Computed values

We ran r²SCAN+U+rVV10 on CsCoRuCl₆ (space group C2, No. 5) and found that its magnetic moment per atom is 0.00 μ_B/atom.

We ran r2SCAN on Co₅SiB₂ (space group I4/mcm, No. 140) and found that its magnetic moment per atom is 0.68 μ_B/atom.

When Y₅Pd₂Zn (space group I4/mcm, No. 140) is calculated with r2SCAN, the magnetic moment per atom is 0.09 μ_B/atom.

We ran r2SCAN on Sc2MoMn (space group P4mm) and found that its magnetic moment per atom is 0.43 μ_B/atom.

We ran r2SCAN on NbVNi₆ (space group Pmm2, No. 25) and found that its magnetic moment per atom is 0.00 μ_B/atom.

When Hf₅Co₆Al (space group Immm, No. 71) is calculated with r2SCAN, the magnetic moment per atom is 0.42 μ_B/atom.

We ran r2SCAN on beta-protactinium trihydride and found that its magnetic moment per atom is 0.41 μ_B/atom.

When MnAlO(PO₄) (space group P2₁/c, No. 14) is calculated with r²SCAN+U, the magnetic moment per atom is 0.00 μ_B/atom.

When FeRh₃ (space group I4/mmm, No. 139) is calculated with r2SCAN, the magnetic moment per atom is 0.00 μ_B/atom.

When CuGaAlO₄ (space group P4₁22, No. 91) is calculated with r2SCAN, the magnetic moment per atom is 0.00 μ_B/atom.

We ran r²SCAN+U on La₂MgCrO₆ (space group C2/m, No. 12) and found that its magnetic moment per atom is 0.00 μ_B/atom.

When Ra₂InRuO₆ (space group Fm3̄m, No. 225) is calculated with r2SCAN, the magnetic moment per atom is 0.00 μ_B/atom.

We ran r2SCAN on Ba₃CrS₅ (space group P6₃/mcm, No. 193) and found that its magnetic moment per atom is 0.03 μ_B/atom.

When NpCo₂B₆ (space group Immm, No. 71) is calculated with r2SCAN, the magnetic moment per atom is 0.00 μ_B/atom.

When inverse Heusler Mn₂CoSi is calculated with r2SCAN, the magnetic moment per atom is 0.75 μ_B/atom.

We ran r²SCAN+U on KNiPuBr6 (space group P-31c) and found that its magnetic moment per atom is 0.00 μ_B/atom.